Task: estimate the B3LYP-D3(BJ) saddle energies with OrbMol vibrations in Eyring rates result for HF with trifluoroacetic acid, 240 °C, 5000 Pa (remark: the pressure is the additive's, beside 1,000 Pa of HF).
Answer: additive-assisted fraction of the nitride etch rate 0.97, log10 etch rate (nitride, nm/min) -1.50 and log10 of the nitride selectivity 4.41